Task: estimate the r2SCAN result for rhombohedral CsNa₂Au₃Bi₂ [R3̄m].
Answer: density 8.004 g/cm³, mean distance to the nearest neighbour 3.030 Å, lattice constant a 5.867 Å and mean distance from the Na site to its 14 nearest neighbours 3.620 Å